First-principles data

Within LAK on r2SCAN geometries, an H atom (neighbours Zn at 1.62 Å (which has 3 O), Zn at 1.76 Å (4 O); nearest O at 2.54 and 2.58 Å) at an O vacancy holding two H (charge 0; as two H on metals; the missing O was bonded to 2 In and 2 Zn; nearest metals In at 1.9 Å, In at 2.2 Å, Zn at 2.3 Å, Zn at 2.3 Å and Ga at 3.4 Å) in amorphous InGaZnO4 of low density (5.24 g/cm³) (remark: such values missed their lab check, which had only other elements; a learned potential made the glass) is found to have a nuclear quadrupole coupling constant C_Q of ²H of 0.052 MHz and an EFG tensor asymmetry of 0.61. Within r2SCAN+rVV10, the reaction [C6H4N3]* + Hf(NMe2)4 → NMe2* + [C6H4N3]Hf(NMe2)3 (Hf(NMe2)4 = tetrakis(dimethylamido)hafnium) at a full inhibitor layer of benzotriazole (bound by benzotriazole + OH* → C6H4N3* + H2O; 2.1 per nm²), less one molecule per cell, on a-SiO2 slab with 4.1 surface OH per nm² (lateral cell area: 1.45 nm²) (remark: not checked against measurements; one patch of a glass that a learned potential made; the reference layer relaxed to a lower form; the slab has a lower form) is found to have an adsorbed-product state energy with respect to the isolated reactants of -1.78 eV and a reaction energy from the separated reactants to the separated products of -0.34 eV. A Zn atom (bonded to 4 O; 2.56 Å from the defect) at an O vacancy (charge +2; the missing O was bonded to 2 In and 2 Zn; nearest metals In at 2.5 Å, Zn at 2.6 Å, Zn at 2.6 Å, Zn at 2.6 Å and In at 2.7 Å) in amorphous indium gallium zinc oxide with an atomic ratio of In:Ga:Zn = 5:1:6 was studied in r2SCAN (remark: not checked against measurements; a learned potential made the glass; without the cell's charged background, about 0.2 eV higher per unit of positive charge; with the core hole its sign may differ), where its Zn 1s binding energy shift in the initial-state approximation, relative to the Zn mean in the pristine film equals -0.06 eV and its change in the atom's initial-state Zn 1s binding energy on introducing the defect equals 0.06 eV. Within ωB97M-V//ωB97X-D3(BJ), the gas-phase dissociative ionization e⁻ + ZrCp2Cl2 → ZrCp2Cl⁺ + Cl + 2 e⁻ (remark: not checked against measurements) is found to have a thermochemical reaction threshold ΔE(0 K) of 10.47 eV. Cs5Cd2Tl11 (space group Amm2) (r2SCAN structure, axes a < c < b) was studied in PBEsol + Boltzmann transport with a constant mean free path (remark: the same calculation in r2SCAN missed its lab check; so anisotropic that a polycrystal's value can lie far from the mean), where its weak-field ordinary Hall coefficient at 295 K with the magnetic field along the a axis equals 44.4 ×10⁻¹⁰ m³/C, its ordinary RH at 295 K (H ∥ b, low-field limit, negative if electron-like) equals 36.7 ×10⁻¹⁰ m³/C, its low-field ordinary RH (295 K, H ∥ c) equals 24.4 ×10⁻¹⁰ m³/C and its directional mean of the ordinary Hall coefficient for ωcτ ≪ 1 at 295 K (RH < 0 for electrons) equals 35.2 ×10⁻¹⁰ m³/C. Within r2SCAN+rVV10, a short-circuited Ru(0001)/Hf0.5Zr0.5O2(111)/Ru(0001) capacitor with a polar Pca2_1 film (6 cation planes thick, ordered alloy, hcp Ru strained to fit the film, abrupt single-domain model, polarization counted from cubic fluorite, with 1/2 H added for each outermost cation at its top interface, polarized toward the top interface, at the interface that the polarization points toward) (remark: not checked against measurements) is found to have an interplanar distance from the film's interfacial cation layer to the nearest electrode plane of 2.91 angstrom, a Δz_buckling (first electrode layer) of 0.13 angstrom, an areal Bader charge density of the nearer half of the electrode of 0.66 e/nm², an average net Bader charge of the outermost H in the film of -0.40 e, an average net Bader charge of the outermost O in the film of -1.27 e and a largest outward offset of the film's H from its terminal cation layer of 1.35 angstrom. La interstitial at the interstitial-type Frank partial dislocation in Si (space group Fd-3m, #227) (Burgers vector 1/3⟨111⟩, line along ⟨110⟩, fault plane (111), core structure: 5/7 ring, with every atom fourfold, one defect per 15.4 Å of line) was studied in r2SCAN (remark: this method missed its lab check), where its Eb to the dislocation (Eb > 0 attractive), EF − E_VBM = 0.16 eV equals 3.73 eV and its Eb to the dislocation (Eb > 0 attractive), EF − E_VBM = 0.42 eV equals 3.75 eV. the Σ83 (119)[1-10] symmetric tilt grain boundary in rock-salt ZrN was studied in RPBE (remark: not checked against measurements), where its grain boundary energy per unit area equals 1.847 J/m2. adsorbed Al(CH3)3I on Mo(111) was studied in rev-vdW-DF2, where its shortest C-Mo distance (adsorbate C, surface Mo) equals 2.39 angstrom, its shortest H-Mo distance (adsorbate H, surface Mo) equals 2.15 angstrom, its shortest I-Mo distance (adsorbate I, surface Mo) equals 2.88 angstrom, its largest Al-C bond length inside the adsorbate equals 2.03 angstrom and its Al–I bond length in the adsorbate equals 2.88 angstrom. Within harmonic transition-state theory on RPBE//rev-vdW-DF2, the surface reaction SiH3N(C(CH3)(NCH(CH3)2))(CH(CH3)2)(ads) → iPr-amd(ads) + SiH3(ads) on NiSi2(111) with Si termination (iPr-amd: N,N'-diisopropylacetamidinate) is found to have a log10 of the backward rate constant in site⁻¹ s⁻¹ at 300 °C and unit coverages of -3.1 and a log10 of the reactive uptake coefficient per gas-surface collision at T = 300 °C of -21.3. Within HSE06, a missing Ga atom next to substitutional O on the N site in wurtzite GaN (space group P6_3mc, #186) (charge 0, spin 1, about Cs symmetry, nucleus: Ga with 4 N at 1.87 to 1.99 Å, 3.3 Å from the atom with the most spin, mean of 2 alike) (remark: the ground state is unsure) is found to have a ⁶⁹Ga quadrupolar coupling constant CQ of -24.5 MHz, an asymmetry parameter of the electric-field-gradient (EFG) tensor of 0.12, an atomic spin population (Voronoi partitioning) of -0.002 electrons, a PAW-sphere s spin population of the atom of -0.001 electrons, an atomic p spin population ρp (PAW sphere) of -0.001 electrons and a d-orbital spin population in the atom's PAW sphere of 0.001 electrons. Within PBEsol (partly with r2SCAN force constants) + T-matrix and Boltzmann transport, Al on C's site in 4H-SiC (space group P63mc) (4H polytype, hexagonal (h) C site, charge +1, 2 unpaired electrons, no free-carrier scattering, 1e20 defects/cm³, averaged over directions) (remark: the same calculation in r2SCAN missed its lab check on dopants that give free carriers; the defect's scattering is probably a little low; leaves out scattering by the defect's spin or reorientation; from a small supercell, whose images affect the defect strongly; sensitive to a small gap between the defect's levels) is found to have a lattice thermal conductivity κL at 300 K for a boundary mean free path of 20 nm of 21.3 W/m·K, a lattice thermal conductivity κL at 300 K for a boundary mean free path of 100 nm of 40.2 W/m·K and a lattice thermal conductivity κL at 300 K for a boundary mean free path of 1000 nm of 65.3 W/m·K. Within ωB97M-V//ωB97X-D3(BJ), the gas-phase dissociation Pd(allyl)H⁺ (rearranged) → PdH + allyl⁺ (remark: not checked against measurements; unsure, as CCSD(T) disagrees) is found to have a 0 K dissociation energy of 3.39 eV. the gas-phase dissociation Sn(allyl)⁺ → Sn + allyl⁺ was studied in ωB97M-V//ωB97X-D3(BJ) (remark: not checked against measurements; an atom's spin-orbit lowering may be too small), where its 0 K dissociation energy equals 3.67 eV. Within HSE06, interstitial H in amorphous In-Ga-Zn oxide (In:Ga:Zn = 4:2:3) (remark: a learned potential made the glass; not checked against measurements; the RPA puts such levels lower in energy; some of its traps are shallow in r2SCAN, and may ionise in a larger cell) is found to have a SD of the (+1/-1) CTL over sites of 0.22 eV and a SD of the (+1/-1) CTL over sites, with any downhill hop taken in both charge states of 0.21 eV. SiH3(NMe2) adsorbed on bare CoSi2(111), ending in a Si-Co-Si trilayer (molecular adsorption, coverage 0.91 nm⁻²) was studied in r2SCAN+rVV10 (remark: not checked against measurements; at best metastable, as a reacted form is lower in r2SCAN+rVV10), where its ΔE_ads (negative means binding) equals -1.19 eV. Substitutional La on the Mo site in rhombohedral MoS2 was studied in DD-RSH-CAM (remark: a lower state may be missing; this method missed its lab check), where its most positive stable charge equals 0.00 e. solid Ti(C6H6NO)2(OiPr)2 (C6H6NO has SMILES [O-]Cc1ccccn1) (P21/c phase, molecular solid, 4 formula units in each primitive cell) was studied in r2SCAN-D4//rev-vdW-DF2 (remark: the same calculation in rev-vdW-DF2 missed its lab check on differences between like compounds), where its static-lattice sublimation energy equals 148.1 kJ/mol, its Δ_subH at 298 K (approximated by static Δ_subE − 2RT) equals 143.2 kJ/mol and its D4 dispersion contribution to the static sublimation energy equals 80.3 kJ/mol. Substitutional Li on the In site in ZB AsIn (q = -2, defect density 1×10²⁰ cm⁻³, RTA at 300 K, without phonon-carrier scattering) was studied in PBEsol (partly with r2SCAN force constants) + T-matrix and Boltzmann transport (remark: the same calculation in r2SCAN missed its lab check on dopants that give free carriers; the defect's scattering is probably a little low; the change in the bonds probably reaches beyond the atoms calculated; the host's gap nearly or wholly closes in this functional), where its ν at 50% cumulative κL equals 0.74 THz and its phonon MFP Λ at κ_cum/κL = 50% equals 360 nm. Within r2SCAN, In+Ta co-substituted HfO2 with the tetragonal P42/nmc structure (cation-site fractions: 3.12% In, 3.12% Ta) (0 GPa, Hf30InTaO64 quasirandom supercell, single configuration) (remark: not checked against measurements; the tetragonal cell has distorted in this method) is found to have a minimum pseudocubic lattice parameter of 5.065 angstrom, a length of the middle pseudocubic axis of 5.091 angstrom and a longest pseudocubic lattice parameter of 5.201 angstrom. A Zn atom (bonded to 3 O; to 4 O without the defect; 2.99 Å from the defect) at interstitial H (charge -1; as a hydroxyl; nearest metals Zn at 2.4 Å, Ga at 2.6 Å, Ga at 2.7 Å, Zn at 3.0 Å and Ga at 3.0 Å) in amorphous indium gallium zinc oxide with an atomic ratio of In:Ga:Zn = 1:1:2 was studied in HSE06 on r2SCAN geometries (remark: such values missed their lab check; a learned potential made the glass; metals trap two of the electrons, and in HSE06 such forms are almost never as stable as charge +1), where its ⁶⁷Zn C_Q equals -13.1 MHz. wurtzite GaN with Sc on 50% of the cation sites ((0001) film at +1% biaxial strain, one quasi-random Ga24Sc24N48 cell, lowest unconstrained path found for polarization reversal in 48 formula units) was studied in PBEsol (remark: not checked against measurements), where its ferroelectric switching energy barrier equals 49.4 meV per formula unit. Within RPBE-D3//r2SCAN+rVV10, SiMe3Cl adsorbed on bare monoclinic ZrO2(-111) (molecular adsorption, coverage 0.75 nm⁻²) (remark: not checked against measurements; at best metastable, as a reacted form is lower in r2SCAN+rVV10) is found to have a ΔE_ads (negative means binding) of -0.64 eV. Within rev-vdW-DF2, CoO(Me-amd) adsorbed on the Co(0001) surface (Me-amd: N,N'-dimethylacetamidinate) is found to have a Bader net charge Q_ads of -1.01 e, a change in work function due to adsorption of one adsorbate per 0.85 nm² of -1.59 eV and a highest unscaled harmonic adsorbate frequency ω_max of 3037 cm^-1.